Computed values

When Sr₅BeNb₃₆O₉₆ (Pm) is calculated with r2SCAN meta-GGA, the formation energy per atom is -2.95 eV per atom.